compound	space group	case	functional	remark	N(E) within ~0.2 eV of EF [states/eV per atom]
AgGaPd2	-	(110)-oriented slab, ~8 Å thick, outermost Ag replaced by Cu	HSE	doubtful	0.223
monoclinic Al9TaTi2(100) surface	C2/m, no. 12	d_slab = 13.7 Å	r²SCAN	-	0.524
tetragonal IrPt(001) surface	I4_1/amd, no. 141	d_slab = 11.6 Å	r²SCAN	-	1.291
Ag4Au	-	(10-11)-oriented slab, slab thickness ca. 10 Å, Miller indices {733} in the underlying cubic lattice, In substitution at the outermost Ag positions	OFR2	-	0.328
orthorhombic GaPdY(001) surface	Pnma, no. 62	d_slab = 15.0 Å	HSE	-	0.449
monoclinic AuSb2Sn4(100) surface	C2/m, no. 12	d_slab = 5.9 Å	MVS	-	0.230
L10 RhV(101) surface	-	d_slab = 8.7 Å	HSE	-	0.771
hexagonal Al3Ge2Mg3Pd(10-10) surface	P-62m, no. 189	d_slab = 5.8 Å	GGA-PBEsol	-	0.409